First-principles data

LAK on r²SCAN geometries gives an O atom (neighbours Ga at 1.83 Å (which has 3 O), In at 2.15 Å (5 O), In at 2.17 Å (5 O); 2.78 Å from the defect) at an O vacancy (charge +1; the missing O was bonded to 2 Ga and 2 Zn; nearest metals Ga at 1.7 Å, Zn at 2.1 Å, Zn at 2.3 Å, Ga at 2.6 Å and Zn at 3.5 Å) in low-density amorphous InGaZnO₄ (5.24 g/cm³) (remark: not checked against measurements; a learned potential made the glass; the structure isn't a minimum in HSE06; this form is never the stable one in HSE06) a contact hyperfine parameter for O-17 of -65.0 MHz, a smallest-magnitude principal value of the ¹⁷O hyperfine tensor of -54.7 MHz, a principal ¹⁷O hyperfine coupling constant of intermediate magnitude of -54.9 MHz and a largest-magnitude ¹⁷O A-tensor principal component of -85.6 MHz.